{"compound": "Ag2CO3", "space_group": "P21/m, No. 11", "system": "n-type carriers", "method": "r²SCAN with spin–orbit coupling", "remark": "The undoped crystal's own electrons and holes change the coefficient by 10 μV/K or more up to 10¹⁹ per cm³ at 900 K, and the second set's often at heavier doping and lower temperature too. Those values hang on the gap, and on giving electrons and holes the same relaxation time. r2SCAN usually makes a gap too narrow. HSE06 gives these bands a gap of 1.87 eV", "S (900 K, doping 1e+18 cm⁻³) [μV K⁻¹]": -262, "S (900 K, doping 1e+19 cm⁻³) [μV K⁻¹]": -405, "S (900 K, doping 1e+20 cm⁻³) [μV K⁻¹]": -230, "S (900 K, doping 1e+21 cm⁻³) [μV K⁻¹]": -76}
{"compound": "CsLiN2H4S2O6", "space_group": "P-1, No. 2", "system": "hole-type charge carriers", "method": "r²SCAN with spin–orbit coupling", "remark": "The holes are so heavy that they may hop rather than move in bands, which the calculation assumes", "S (600 K, doping 1e+18 cm⁻³) [μV K⁻¹]": 786, "S (600 K, doping 1e+19 cm⁻³) [μV K⁻¹]": 588, "S (600 K, doping 1e+20 cm⁻³) [μV K⁻¹]": 389, "S (600 K, doping 1e+21 cm⁻³) [μV K⁻¹]": 193}
{"compound": "PaOI2", "space_group": "R3m", "system": "at 600 K", "method": "r²SCAN+rVV10", "third- to second-order force ratio F3/F2 in percent at classical thermal displacements": 22, "4ph percentage of the scattering rate of heat-carrying modes": 16, "tunnelling contribution as a percentage of thermal conductivity": 2}
{"compound": "Ag2FeGeSe4", "space_group": "Pmn21", "system": "at 300 K", "method": "r²SCAN", "phonon frequency at which cumulative κ_lat reaches 50% of the total [cm⁻¹]": 22, "phonon frequency at which cumulative κ_lat reaches 90% of the total [cm⁻¹]": 78}
{"compound": "C2H6MnO6P2", "space_group": "P-1, No. 2", "method": "r²SCAN+rVV10", "remark": "without LO-TO splitting", "maximum zone-center phonon frequency (no LO-TO splitting) [cm⁻¹]": 3099}
{"compound": "Ba3AsN", "space_group": "P63/mmc, No. 194", "method": "HSE06 with spin–orbit coupling", "intrinsic a-axis conductivity per unit relaxation time (σa/τ) at T = 900 K [×10¹⁸ per Ω m s]": 0.00083, "c-axis electrical conductivity per relaxation time σ/τ of the undoped material at 900 K [×10¹⁸ per Ω m s]": 0.00063}
{"compound": "CsOH·3H2O", "space_group": "P21/c, No. 14", "method": "r²SCAN+rVV10", "mean Cs on-site force constant [N/m]": 27, "mean O on-site force constant [N/m]": 447, "mean H on-site force constant [N/m]": 232}
{"compound": "NaBaP", "space_group": "P-62m, No. 189", "method": "r²SCAN with spin–orbit coupling", "intrinsic a-axis conductivity per unit relaxation time (σa/τ) at T = 600 K [×10¹⁸ per Ω m s]": 1e-05, "intrinsic a-axis conductivity per unit relaxation time (σa/τ) at T = 900 K [×10¹⁸ per Ω m s]": 0.0011, "c-axis electrical conductivity per relaxation time σ/τ of the undoped material at 600 K [×10¹⁸ per Ω m s]": 3.8e-05, "c-axis electrical conductivity per relaxation time σ/τ of the undoped material at 900 K [×10¹⁸ per Ω m s]": 0.0042}
{"compound": "HfP2", "space_group": "Pnma, No. 62", "system": "hole-type charge carriers", "method": "r²SCAN with spin–orbit coupling", "remark": "The undoped crystal's own electrons and holes change the coefficient by 10 μV/K or more up to 10²¹ per cm³ at 300 K, up to 10²¹ at 600 K and up to 10²¹ at 900 K, and the second set's often at heavier doping and lower temperature too. Those values, of which some even have their sign reversed, hang on the overlap, and on giving electrons and holes the same relaxation time. r2SCAN can close a real gap. HSE06 gives these bands no gap", "S (900 K, doping 1e+18 cm⁻³) [μV K⁻¹]": -9, "S (900 K, doping 1e+19 cm⁻³) [μV K⁻¹]": -9, "S (900 K, doping 1e+20 cm⁻³) [μV K⁻¹]": -7, "S (900 K, doping 1e+21 cm⁻³) [μV K⁻¹]": 8}
{"compound": "BTe", "space_group": "R-3m, No. 166", "method": "r²SCAN+rVV10", "square root of the c-axis mean-square displacement (MSD) of B at 298 K [angstrom]": 0.101, "u_rms,⊥c(B, 298 K) [angstrom]": 0.081, "square root of the c-axis mean-square displacement (MSD) of Te at 298 K [angstrom]": 0.096, "u_rms,⊥c(Te, 298 K) [angstrom]": 0.072}
{"compound": "L10 AgAu", "space_group": "P4/mmm", "method": "PBEsol with spin–orbit coupling", "phonon energy at 50% accumulation of the 77 K electrical resistivity [meV]": 10}
{"compound": "Zr4Sb2AsP", "space_group": "P-3m1, No. 164", "method": "PBEsol with spin–orbit coupling", "ħω_p,a [eV]": 2.4, "plasma energy along the c axis [eV]": 1.8}